{"compound": "CaCu7O12", "space_group": "Im-3", "system": "V_Cu^{0} (6-fold site), 40-atom supercell, elemental reference states", "method": "hybrid DFT (HSE06)", "remark": "doubtful: it includes the strain energy of another functional's geometry", "formation enthalpy [eV]": 4.17}
{"compound": "PdCo2Ge2", "space_group": "P4/mbm", "system": "(100) surface, 6.8 Å film", "method": "DFT (r2SCAN)", "vacuum work function [eV]": 4.78}
{"compound": "TiNbSb", "space_group": "I4mm", "method": "DFT-PBEsol", "remark": "without LO-TO splitting", "highest-frequency Γ mode without LO–TO splitting [cm-1]": 244}
{"compound": "MgIn2Ga9", "space_group": "P4/mmm", "method": "DFT-PBEsol", "a-axis length [Å]": 4.104, "length of lattice vector c [Å]": 13.63}
{"compound": "Ti5N", "space_group": "C2/c", "method": "r2SCAN+rVV10", "density of states N(E) averaged over approximately E_F ± 0.4 eV [states/eV per atom]": 0.811}
{"compound": "Ta3Ag2", "system": "(110) slab, t ≈ 7 Å, outermost Ag atoms replaced with Cu", "method": "DFT-PBEsol", "mean nearest-neighbour (NN) spacing [Å]": 2.669, "out-of-plane distance between the outermost atoms [Å]": 4.575, "minimum distance d_min from a substitution site to any atom in the rest of the slab [Å]": 2.629}
{"compound": "FePd6Al", "space_group": "P4/mmm", "system": "Pb_Al, 1 of 4 replaced", "method": "DFT (r2SCAN)", "a-axis length [Å]": 5.499, "length of lattice vector c [Å]": 3.902, "average nearest-neighbor distance at the 12-coordinate dopant site [Å]": 2.831, "relative variation of the volume per atom [%]": 2.133}
{"compound": "InGa2Al3As6", "space_group": "Pmm2", "system": "As_i^{0}, cell size N_atoms = 24", "method": "DFT (r2SCAN)", "maximum host-atom displacement [Å]": 1.102}
{"compound": "TaPd5Al4", "space_group": "P4/mmm", "system": "(101) surface, 8.7 Å film", "method": "HSE12s", "theoretical band-gap energy [eV]": 0.00}
{"compound": "RuPt4NiGe4", "space_group": "Amm2", "system": "neutral C interstitial, 30-atom cell, from the pure elements", "method": "SevenNet-0 (machine-learned potential)", "formation enthalpy [eV]": 1.57}
{"compound": "(100) ordered Cd0.6Zn0.4S surface", "space_group": "Imm2", "system": "7.9 Å thick", "method": "DFT (LDA)", "valence band maximum below the vacuum level [eV]": 6.06}
{"compound": "Ga2Al3P5", "space_group": "I-4m2", "system": "Ge substituting for P (site 1 of 3), 1 in 25", "method": "DSH", "theoretical largest spacing between adjacent energy levels near the Fermi level [eV]": 1.749, "maximum atom-resolved spin moment [μB]": 0.159}